Calculated properties

Compound & Symmetry & Theory & Atomic volume [Å³/atom] \\
\hline
intermetallic WAg$_2$Ni$_2$ & C2/m, monoclinic & DFT (PBEsol) & 13.8 \\